compound & symmetry & case & theory & remark & result \\
\hline
TaW2 & Fmmm & (001) surface, 13.5 Å film & WC & - & electron work function 4.6 eV \\
corundum-type In$_2$O$_3$ (0001) surface & - & t$_{film}$ = 9.8 Å & DFT (PBE) & - & mean distance to the closest neighbouring atom 2.097 Å; extent of the slab's atomic coordinates along the surface normal 7.564 Å; shortest interatomic distance d$_{min}$ 2.004 Å \\
c-Si (111) surface & - & d$_{slab}$ = 6.3 Å, hydrogen termination & DFT (PBEsol) & - & E$_{vac}$ − E$_{CBM}$ 3.6 eV \\
TiZrC2 & P4/mmm & (110) surface, 11.4 Å film & PW91 & doubtful: it includes the strain energy of another functional's geometry & surface formation energy 1.5 J/m2 \\
ZrMoS$_4$ & P-6m2, no. 187 & Cl replacing S (Cl$_\text{S}$) (next to 3 Zr), 1 out of 16 & PBE+D3(BJ) & - & lattice parameter a 3.328 Å; lattice constant c 12.10 Å; mean distance between the dopant and its 3 nearest neighbours 2.617 Å; relative variation of the volume per atom 0.130 % \\
Si$_5$GeC$_6$ & P31m, no. 157 & - & DFT-LDA & - & calculated E$_g$ 2.2 eV \\
ordered Mg$_{0.5}$Zn$_{0.5}$Te & R3m, no. 160 & - & revPBE & - & calculated E$_g$ 1.3 eV \\
Li$_2$ScBiS$_4$ (010) surface & C2/m, no. 12 & t$_{film}$ = 9.5 Å & DFT (PBE) & - & E$_{vac}$ − E$_{CBM}$ 3.9 eV \\
SiCO$_4$ & C222$_1$, no. 20 & - & DFT (r2SCAN) & - & E$_f$ -2.0 eV/atom \\
ordered MoS$_{1.5}$Se$_{0.5}$ & P3m1, no. 156 & neutral antisite S on the Se sublattice (S$_\text{Se}$), 24-atom supercell, elemental reference states & DFT-LDA & doubtful: it includes the strain energy of another functional's geometry & formation energy -0.6 eV \\
Li$_3$Cl$_2$Br & P3m1, no. 156 & S replacing Br (S$_\text{Br}$) (site 2 of 2), 1 out of 8 & DFT (PBE) & - & net spin magnetization integrated over the cell 1 Bohr magnetons; maximum spin magnetic moment on a single atom 0.409 Bohr magnetons \\
rock salt AlAs & Fm-3m, no. 225 & Si replacing As (Si$_\text{As}$), 1 out of 27 & DFT (PBEsol) & doubtful & D(E) averaged from about 0.4 eV below to about 0.4 eV above E$_F$ 0.335 states/eV per atom \\
ordered Si$_{0.5}$Ge$_{0.5}$O$_2$ & P6$_3$mc, no. 186 & - & rigid-ion Morse (force field) & - & cell volume per atom 19 A^3/atom \\
Ti$_2$Ag (110) surface & I4/mmm, no. 139 & t$_{film}$ = 10.4 Å & WC & - & D(E) averaged from about 0.2 eV below to about 0.2 eV above E$_F$ 1.512 states/eV per atom \\
Co2NiPtSi8 & P2/m & - & DFT (PBEsol) & doubtful: it includes the strain energy of another functional's geometry & E$_f$ -0.5 eV/atom \\
Au2SiP2 & Cmcm & - & DFT-LDA & - & E$_f$ 0.1 eV/atom \\
L12 LaTl$_3$ & Pm-3m, no. 221 & Cd replacing Tl (Cd$_\text{Tl}$), 1 out of 24 & DFT (r2SCAN) & - & energy of substitution 0.2 eV \\
NaLaBiI & P4/mmm & - & DFT (PBE) & - & lattice parameter a 4.656 Å; lattice constant c 6.692 Å \\
ZrNbN$_2$ (11-20) surface & P-6m2, no. 187 & t$_{film}$ = 7.7 Å & DFT (PBE) & - & D(E) averaged from about 0.2 eV below to about 0.2 eV above E$_F$ 0.656 states/eV per atom \\
PbSi$_2$C$_3$ & P6$_3$mc, no. 186 & - & HSEsol & - & calculated widest gap in the density of states around E$_F$ 1.185 eV; calculated HOMO-LUMO gap 1.185 eV \\
YScN$_2$ (100) surface & P4/nmm, no. 129 & t$_{film}$ = 10.1 Å & DFT (r2SCAN) & - & mean distance to the closest neighbouring atom 2.196 Å; extent of the slab's atomic coordinates along the surface normal 8.342 Å; shortest interatomic distance d$_{min}$ 2.109 Å \\
NbSnS3Se & P3m1 & neutral Se vacancy, 24-atom cell, from the pure elements & r2SCAN+rVV10 & doubtful: it includes the strain energy of another functional's geometry & formation energy 2.1 eV \\
TiTaNbC3 & P3m1 & V substituting for Ta, 1 in 4 & DFT (PBEsol) & - & D(E) averaged from about 0.4 eV below to about 0.4 eV above E$_F$ 0.347 states/eV per atom \\
Hf$_3$As$_2$S$_3$ & P-62m, no. 189 & Ge replacing As (Ge$_\text{As}$), 1 out of 6 & PET-OMat-S (machine-learned potential) & - & energy of substitution 1.2 eV \\
Ti3C2F & P-4m2 & P substituting for C, 1 in 8 & DFT (PBE) & - & D(E) averaged from about 0.4 eV below to about 0.4 eV above E$_F$ 0.672 states/eV per atom \\
ordered In$_{0.5}$Ga$_{0.5}$Se$_{0.5}$Te$_{0.5}$ & Cm, no. 8 & - & HSE06@PBE & - & calculated E$_g$ 0.7 eV \\
ordered Ge$_{0.5}$Si$_2$Sn$_{0.5}$C$_2$ & Cm, no. 8 & - & DFT (PBE) & doubtful & D(E) averaged from about 0.4 eV below to about 0.4 eV above E$_F$ 0.105 states/eV per atom \\
Cd2ZnTe3 & I-4m2 & (100) surface, 6.9 Å film & DFT (PBE) & - & calculated E$_g$ 1.5 eV \\
Ru & Fm-3m, no. 225 & neutral N at an interstitial site (N$_\text{i}$), 27-atom supercell, elemental reference states & DFT (PBE) & - & formation energy 0.6 eV \\
CdSnAs$_2$ (11-20) surface & R-3m, no. 166 & t$_{film}$ = 4.0 Å & DFT (r2SCAN) & - & VBM depth below vacuum 5.4 eV \\
Pb$_3$S$_2$Se & I4/mmm, no. 139 & As replacing S (As$_\text{S}$), 1 out of 10 & DFT (PBEsol) & - & energy of substitution 1.7 eV \\
Sb$_2$Se$_2$Te & - & neutral Se monovacancy (V$_\text{Se}$) (6-fold site) in a sheet, -1.5% in-plane biaxial strain, 35-atom supercell & HSE06@PBE & - & calculated widest gap in the density of states around E$_F$ 0.618 eV; calculated HOMO-LUMO gap 0.527 eV \\